According to vdW-DF2, MoF6 on the bare CoSi2(111) surface, terminated by a complete Si-Co-Si trilayer (adsorbed without dissociation, 0.91/nm²) (remark: partly dissociated, with a bond stretched by over 18%; distant slab atoms move, so it may depend on the cell's size; at best metastable, as a reacted form is lower in r2SCAN+rVV10) has a shortest F(adsorbate)-Si(surface) bond length of 1.74 Å.
At the r2SCAN+rVV10 level, atomic F adsorbed on α-cristobalite SiO2(101) with 4.9 single silanols per nm² (0.61/nm² coverage) (remark: at best metastable, as a reacted form is lower in r2SCAN+rVV10; a bond of the surface opens) shows a shortest F(adsorbate)-Si(surface) bond length of 1.58 Å.
According to r2SCAN+rVV10, atomic F adsorbed on Si(111), with one CH3 on each top Si atom (coverage 0.87 per nm²) (remark: a bond of the surface opens) has a shortest F(adsorbate)-Si(surface) bond length of 1.67 Å.